Simulation summary

Si(100)(2×1)-H, one H atop each dimer atom, etch step (*Si)Si(OH)3 + H2O(g) → *SiH + Si(OH)4(g) (H2O breaking the last Si-Si back bond; once the site has reacted with 2 H2O), periodic surface cell, 1.18 nm² in area | HSE06-D3(BJ)//r2SCAN+rVV10 (remark: r2SCAN+rVV10 missed its lab check on barriers; a higher saddle may lie on the way) | reaction barrier with respect to the adsorbed reactant: 1.39 eV | transition state energy with respect to the separated reactants: 0.96 eV | reverse activation barrier relative to the adsorbed products: 2.29 eV
non-crystalline SiO2 with free OH at an areal density of 1.4 nm⁻², etch step (*O)3SiF + HCl(g) → (*O)2SiClF + *OH (HCl breaking the Si-O back bond), 1.45 nm² slab cell, reaction at the Si with starting bonds of 1.58 Å to F and 1.63, 1.63 and 1.65 Å to O, of which the 1.65 Å one is cleaved | r2SCAN+rVV10 (remark: this method missed its lab check on barriers; one patch of a glass that a learned potential made; one site of one small amorphous model; other bonds change too; the surface is metastable, as it has a lower form) | reaction barrier measured from the adsorbed initial state: 1.36 eV | TS energy relative to isolated reactants: 0.89 eV | E_a (reverse): 2.18 eV | overall activation energy (maximum energy increase from any state to any subsequent state): 1.36 eV
amorphous HfO2 with 6.7 OH/nm², reaction O-H* + MoO2Cl2 → O-MoO2Cl* + HCl, 1.19 nm² of surface per supercell | ωB97M-V//r2SCAN+rVV10 (remark: r2SCAN+rVV10 missed its lab check on barriers; a lower path may exist; one patch of a glass that a learned potential made) | energy barrier with respect to the adsorbed state: 0.77 eV | E_TS relative to the separated reactants: -1.09 eV
otherwise H-covered Si(001)-2×1, reaction H* + Br* → HBr(g) (recombinative desorption) at the two atoms of one dimer (Si-H and Ge-Br), 2.36 nm² cell | HSE06-D3(BJ)//r2SCAN+rVV10 (remark: r2SCAN+rVV10 missed its lab check on barriers; the saddle may be that of another motion) | activation energy: 2.45 eV | E_a,rev (from adsorbed products): 0.02 eV | overall reaction barrier, maximum energy rise from any state to a subsequent state, including product desorption: 2.71 eV
borophosphosilicate glass with a 3:2:14 molar ratio of boron to phosphorus to silicon (model composition Si28B6P4O75), reaction P=O + H2O → P(OH)-OH of one molecule with one P=O bond, at the bond with the lowest TS energy found | rev-vdW-DF2 on r2SCAN+rVV10 geometries (remark: barely checked against measurements; the glass is a bond-switching model; probably about 0.2 eV too low, to judge by coupled cluster on molecules; a higher saddle may lie on the way) | reaction barrier measured from the molecule's most stable state beside the bond: 0.48 eV
(111)B-oriented GaAs with a clean 2×2 surface, reaction Al(CH3)3(g) → Al(CH3)2* + CH3* (dissociative adsorption) at two atoms of one trimer (bare As and bare As), slab model with a 1.66 nm² lateral cell | rev-vdW-DF2//r2SCAN+rVV10 (remark: r2SCAN+rVV10 missed its lab check on barriers) | activation energy with respect to the adsorbed reactant: 1.41 eV | E_TS relative to separated reactants: 0.88 eV | energy barrier of the reverse step: 1.57 eV | overall activation energy, largest rise from any state to a later one: 1.41 eV
otherwise clean mixed-dimer InP(001)-(2×4) surface, reaction CH3* + H* → CH4(g) (recombinative desorption) at the two atoms of one dimer (In-CH3 and P-H), slab model with a 2.77 nm² lateral cell | rev-vdW-DF2//r2SCAN+rVV10 (remark: r2SCAN+rVV10 missed its lab check on barriers) | activation energy: 1.51 eV | E_a,rev (from adsorbed products): 1.80 eV
β-Si3N4(0001) with 6.0 NH2 and 6.0 NH per nm², etch step (*N)2(*NH)Ge(NH2) + HF(g) → (*N)2(*NH)GeF + NH3(g) (HF replacing NH2; Ge in place of the reacting Si atom), 1.50 nm² cell | rev-vdW-DF2//r2SCAN+rVV10 (remark: r2SCAN+rVV10 missed its lab check on barriers; a higher saddle may lie on the way; the saddle covers only a later part of the step) | reaction barrier measured from the adsorbed initial state: 0.95 eV | TS energy relative to isolated reactants: 0.19 eV
otherwise adsorbate-free AlN(10-10) surface, reaction H* + H* → H2(g) (recombinative desorption) at two bonded surface atoms (Al-H and N-H), slab model with a 1.23 nm² lateral cell | RPBE//r2SCAN+rVV10 (remark: r2SCAN+rVV10 missed its lab check on barriers) | activation energy: 1.82 eV | E_a,rev (from adsorbed products): 0.46 eV
clean Si(001)-2×1, reaction PH3(g) → PH2* + H* (dissociative adsorption; PH2 goes to the Si atom and H to the Ga atom) at the two atoms of one dimer (bare Si and bare Ga), 2.36 nm² cell | r2SCAN+rVV10 (remark: this method missed its lab check on barriers; the adsorbed state is at another site) | activation energy with respect to the adsorbed reactant: 1.19 eV
W(110) with a (2×1) array of threefold-coordinated O adatoms at a coverage of 0.5 ML, reaction Hf(NEtMe)4 → Hf(NEtMe)3* + NEtMe* (Hf(NEtMe)4 = tetrakis(ethylmethylamido)hafnium), 1.13 nm² of surface per supercell | RPBE//r2SCAN+rVV10 (remark: r2SCAN+rVV10 missed its lab check on barriers; crowded by its periodic images) | energy barrier with respect to the adsorbed state: 0.17 eV | E_TS relative to the separated reactants: 1.68 eV
pristine TiN(100), reaction [C5H4N]* + Ru(dmbd)(CO)3 → [C5H4N]Ru(dmbd)(CO)2* + CO (Ru(dmbd)(CO)3 = tricarbonyl(2,3-dimethylbutadiene)ruthenium) at a full inhibitor layer of pyridine (bound by pyridine → C5H4N* + ½ H2; 4.5 per nm²), 1.78 nm² of surface per supercell | optB88-vdW//r2SCAN+rVV10 (remark: not checked against measurements; a structure isn't fully relaxed; from a constrained structure, not a true saddle; its electronic state is in doubt) | energy barrier with respect to the adsorbed state: 6.27 eV